{"compound": "Mo5Se9Te", "space_group": "Cm, #8", "method": "MS-PBEl", "remark": "doubtful: it includes the strain energy of another functional's geometry", "ΔE_f [eV per atom]": -0.6}
{"compound": "Au2LiPO4", "space_group": "I-4, #82", "method": "LDA", "remark": "doubtful: it includes the strain energy of another functional's geometry", "ΔE_f [eV per atom]": -1.3}
{"compound": "Hf2Se3Te", "space_group": "Pm, #6", "system": "two-dimensional crystal, 1 layer", "method": "MACE-MPA-0 (machine-learned potential)", "remark": "doubtful: it includes the strain energy of another functional's geometry", "ΔE_f [eV per atom]": -1.2}
{"compound": "AuAg4", "space_group": "I4/mmm", "method": "MS-B86bl", "remark": "doubtful: it includes the strain energy of another functional's geometry", "ΔE_f [eV per atom]": 0.0}
{"compound": "Hf2ZrNbN4", "space_group": "I-4m2, #119", "method": "r2SCAN", "ΔE_f [eV per atom]": -1.7}
{"compound": "TaSn2Se6", "space_group": "C2/m", "method": "r2SCAN", "remark": "doubtful: it includes the strain energy of another functional's geometry", "ΔE_f [eV per atom]": -0.6}
{"compound": "Cs2IrCl4Br2", "space_group": "I4/mmm, #139", "method": "r2SCAN", "ΔE_f [eV per atom]": -1.4}
{"compound": "AuBS2", "space_group": "P21, #4", "method": "WC", "remark": "doubtful: it includes the strain energy of another functional's geometry", "ΔE_f [eV per atom]": -0.1}
{"compound": "FeRh2Co", "space_group": "I-4m2, #119", "method": "r2SCAN", "remark": "doubtful: it includes the strain energy of another functional's geometry", "ΔE_f [eV per atom]": 0.0}
{"compound": "Rb2K2BeAs2", "space_group": "R-3m", "method": "r2SCAN+D4+SOC", "remark": "doubtful: it includes the strain energy of another functional's geometry", "ΔE_f [eV per atom]": -0.5}
{"compound": "CoAg3Ti4", "space_group": "C222, #21", "method": "LDA", "remark": "doubtful: it includes the strain energy of another functional's geometry", "ΔE_f [eV per atom]": 0.1}
{"compound": "NbCr6SnGe5", "space_group": "P-6m2, #187", "method": "PBEsol", "ΔE_f [eV per atom]": 0.0}
{"compound": "Sr6ZrO8", "space_group": "Fm-3m, #225", "method": "LDA", "remark": "doubtful: it includes the strain energy of another functional's geometry", "ΔE_f [eV per atom]": -3.3}
{"compound": "ScRuNiSi2", "space_group": "I-4m2, #119", "method": "LDA", "remark": "doubtful: it includes the strain energy of another functional's geometry", "ΔE_f [eV per atom]": -0.8}
{"compound": "ScMnRh2", "space_group": "Fm-3m", "method": "r2SCAN", "ΔE_f [eV per atom]": -0.8}
{"compound": "Pb4SnS2Se3", "space_group": "Cm, #8", "method": "r2SCAN+rVV10+SOC", "remark": "doubtful: it includes the strain energy of another functional's geometry", "ΔE_f [eV per atom]": -0.6}
{"compound": "TiSnS3Se", "space_group": "Pm, #6", "system": "two-dimensional crystal, 1 layer", "method": "r2SCAN+D3(BJ)", "ΔE_f [eV per atom]": -0.9}
{"compound": "Sr3HfFe2O9", "space_group": "P-3m1, #164", "method": "PBEsol", "ΔE_f [eV per atom]": -2.5}
{"compound": "MgCd3Te4", "space_group": "P-43m", "method": "SCAN", "ΔE_f [eV per atom]": -0.6}
{"compound": "Au4In2SnSb", "space_group": "Pmm2", "method": "PBEsol", "ΔE_f [eV per atom]": -0.2}
{"compound": "SnTe (tin(II) telluride)", "space_group": "Pnma, #62", "method": "rVV10", "ΔE_f [eV per atom]": -0.3, "expt.": "SnTe (cubic, Fm-3m): formation enthalpy = -61 kJ/mol, or -0.316 eV/atom"}
{"compound": "Sr2In3Bi2", "space_group": "C2/m", "method": "TM", "remark": "doubtful: it includes the strain energy of another functional's geometry", "ΔE_f [eV per atom]": -0.4}
{"compound": "Na2RaSnSe4", "space_group": "I-42m, #121", "method": "PET-MAD-S 1.6 (machine-learned potential)", "ΔE_f [eV per atom]": -1.3}
{"compound": "SrMg2As2", "space_group": "P-3m1, #164", "method": "HSE06", "ΔE_f [eV per atom]": -1.1}
{"compound": "NbVSb4", "space_group": "Cm, #8", "method": "vdW-DF2", "remark": "doubtful: it includes the strain energy of another functional's geometry", "ΔE_f [eV per atom]": 0.2}
{"compound": "VIr2Se6", "space_group": "C2/m, #12", "method": "r2SCAN", "ΔE_f [eV per atom]": -0.5}
{"compound": "CoCl3 (cobalt(III) chloride)", "space_group": "R-3, #148", "system": "two-dimensional crystal, 1 layer", "method": "LDA", "remark": "doubtful: it includes the strain energy of another functional's geometry", "ΔE_f [eV per atom]": -0.9}
{"compound": "CaLa2ZrO6", "space_group": "R-3, #148", "method": "HSE06", "ΔE_f [eV per atom]": -3.4}
{"compound": "Cu2HgSiSeSTe2", "space_group": "Cm, #8", "method": "r2SCAN", "ΔE_f [eV per atom]": -0.3}
{"compound": "Cr2Co", "space_group": "I4/mmm, #139", "method": "r2SCAN-L", "remark": "doubtful: it includes the strain energy of another functional's geometry", "ΔE_f [eV per atom]": 0.2}
{"compound": "PdAgF4", "space_group": "C2/m, #12", "method": "HSE06", "remark": "doubtful: it includes the strain energy of another functional's geometry", "ΔE_f [eV per atom]": -1.2}
{"compound": "Nb2Ir2In", "space_group": "P4/mbm", "method": "LDA", "remark": "doubtful: it includes the strain energy of another functional's geometry", "ΔE_f [eV per atom]": -0.4}